Calculated properties

hydroxylated monoclinic HfO2(-111), with 2.3 terminal OH and 2.3 bridging OH per nm², C atom (bonded to 4 C; one of 2 alike) of intact adsorbed 2,2,6,6-tetramethyl-3,5-heptanedione (enol), coverage 0.57 per nm² by HSE06 ΔSCF on r2SCAN+rVV10 geometries (remark: its lab check passed, but had no case like this; at best metastable, as a reacted form is lower) → C 1s BE (vs. E_vac of the adsorbate-free surface, one-point calibration to experiment) 290.96 eV
non-crystalline SiO2 carrying 4.1 OH per nm² of surface, C atom (in a molecule with no bond to the surface; bonded to 3 H and Si; one of 2 alike) of intact adsorbed SiMe2Cl2, adsorption density 0.69 nm⁻² by HSE06 ΔSCF on r2SCAN+rVV10 geometries (remark: its lab check passed, but had no case like this; one small patch, and a learned potential made the glass; the surface is metastable, as it has a lower form) → C 1s BE (vs. E_vac of the adsorbate-free surface, one-point calibration to experiment) 289.96 eV
clean α-Al2O3(1-102), C atom (bonded to 2 H, C and S) of intact adsorbed EtSH, adsorption density 0.82 nm⁻² by r2SCAN ΔSCF on r2SCAN+rVV10 geometries (remark: its lab check passed, but had no case like this; at best metastable, as a reacted form is lower) → C 1s BE (vs. E_vac of the adsorbate-free surface, one-point calibration to experiment) 291.37 eV